SrCu2O4 (I41/a)
functional: DFT-r2SCAN
median energy of the optical transitions: 2.870 eV

tetragonal Pb4GeS5 (I4, tetragonal), biaxially strained by -2.4% in the (001) plane
functional: DFT-PBEsol
median energy of the optical transitions: 2.385 eV
energy relative to the unstrained cell: 15.32 meV/atom
mean in-plane stress, positive in tension: -4.227 GPa

orthorhombic Li2O (Pnma, orthorhombic)
functional: DFT-r2SCAN
median energy of the optical transitions: 10.55 eV

orthorhombic Pb2CdSnS4 (Cmmm, orthorhombic)
functional: rMS-RPBEl
median energy of the optical transitions: 3.130 eV

orthorhombic InSeCl (Pmmn, orthorhombic), at the lattice parameters of ScSeCl
functional: rev-vdW-DF2
median energy of the optical transitions: 4.681 eV

orthorhombic Bi2O2Se (Immm, orthorhombic), at the lattice parameters of Bi2O2S
functional: DFT-HSE06
median energy of the optical transitions: 4.631 eV

orthorhombic ordered In0.625Ga0.375N (C222, orthorhombic)
functional: DFT-PBEsol
median energy of the optical transitions: 5.059 eV

rhombohedral CaSiF6 (R-3, rhombohedral), [0001] axis strained uniaxially by +2%
functional: DFT-r2SCAN
remark: doubtful: it relaxed to a cell whose proportions differ from the given one's by over 8%
median energy of the optical transitions: 18.30 eV
energy relative to the unstrained cell: 0.826 meV/atom
uniaxial stress, positive in tension: 0.870 GPa

Sr3WSe6 (C2/m)
functional: DFT-r2SCAN
median energy of the optical transitions: 1.042 eV

orthorhombic Mg3HgSe2Te2 (Amm2, orthorhombic)
functional: HSE06+BSE
median energy of the optical transitions: 4.595 eV

orthorhombic InB3N2P2 (Pmm2, orthorhombic), biaxially strained by +3% in the (010) plane
functional: mBJ
median energy of the optical transitions: 2.665 eV

fcc Ar
functional: DFT (LDA)
median energy of the optical transitions: 14.20 eV

CdPb3SSe3 (Amm2), Amm2 order
functional: rMGGAC
median energy of the optical transitions: 3.666 eV

8H-SiC, [11-20], [1-100] shear strain component = +1.8%
functional: DFT-r2SCAN
median energy of the optical transitions: 8.005 eV
energy relative to the unstrained cell: 2.162 meV/atom
shear stress: 3.720 GPa

orthorhombic TaReTe4 (Pmmn, orthorhombic)
functional: DFT-HSE06
median energy of the optical transitions: 3.549 eV

orthorhombic Pb3CdSe4 (Amm2, orthorhombic), at 4 GPa
functional: DFT-r2SCAN
median energy of the optical transitions: 3.070 eV